Simulation summary

- alpha-cristobalite SiO₂ (101) surface carrying 4.9 × 10¹⁴ single silanols/cm², band of the O-H stretch of OH bonded to Hf and Si (one mode per cell) at the reacting site before the step O-Hf(OMe)3* → O-HfH(OMe)2* + H2C=O (earlier: Hf(OMe)4 monomer binds at O-H and loses OMe as MeOH), supercell cross-section 1.6 nm²: r2SCAN+rVV10 (remark: such values missed their lab check in r2SCAN+rVV10) ν̃_harm 3684 cm-1, Morse-estimated fundamental ν_01 3491 cm-1, harmonic wavenumber with deuterium substituted for hydrogen 2681 cm-1